RPBE gives AlNb2C MAX phase (remark: not checked against measurements) a Fermi surface area (both spin channels included) of 22.5 Å⁻², a mean Fermi velocity v_F of 5.50 ×10⁵ m/s and a g(E_F), electronic density of states per atom at the Fermi level of 0.463 states/(eV atom).
TASK gives Cu3Al (Pmmn) (with the a axis shorter than b) (remark: not checked against measurements) a Fermi surface area (both spin channels included) of 39.4 Å⁻², a mean Fermi velocity v_F of 11.0 ×10⁵ m/s and a g(E_F), electronic density of states per atom at the Fermi level of 0.292 states/(eV atom).
DFT (PBEsol) predicts that cubic Al2IrLi (Fm-3m) (remark: not checked against measurements) has a Fermi surface area (both spin channels included) of 36.3 Å⁻², a mean Fermi velocity v_F of 8.67 ×10⁵ m/s and a g(E_F), electronic density of states per atom at the Fermi level of 0.387 states/(eV atom).
LAK gives orthorhombic Ni4YSi (Cmmm) (cell chosen so that a < b) (remark: not checked against measurements) a Fermi surface area (both spin channels included) of 27.0 Å⁻², a mean Fermi velocity v_F of 4.41 ×10⁵ m/s and a g(E_F), electronic density of states per atom at the Fermi level of 0.586 states/(eV atom).
r2SCAN meta-GGA gives tetragonal BiLi (P4/mmm) (remark: not checked against measurements) a Fermi surface area (both spin channels included) of 30.3 Å⁻², a mean Fermi velocity v_F of 15.6 ×10⁵ m/s and a g(E_F), electronic density of states per atom at the Fermi level of 0.310 states/(eV atom).
DFT (PBEsol) predicts that tetragonal Ta3B2 (P4/mbm) (remark: not checked against measurements) has a Fermi surface area (both spin channels included) of 21.1 Å⁻², a mean Fermi velocity v_F of 6.79 ×10⁵ m/s and a g(E_F), electronic density of states per atom at the Fermi level of 0.256 states/(eV atom).
DFT (PBEsol) gives fluorite-type Ga2Au (remark: not checked against measurements) a Fermi surface area (both spin channels included) of 29.8 Å⁻², a mean Fermi velocity v_F of 12.2 ×10⁵ m/s and a g(E_F), electronic density of states per atom at the Fermi level of 0.303 states/(eV atom).
HSE06 hybrid DFT predicts that cubic AlScCu2 (Fm-3m) (remark: not checked against measurements) has a Fermi surface area (both spin channels included) of 22.8 Å⁻², a mean Fermi velocity v_F of 7.79 ×10⁵ m/s and a g(E_F), electronic density of states per atom at the Fermi level of 0.289 states/(eV atom).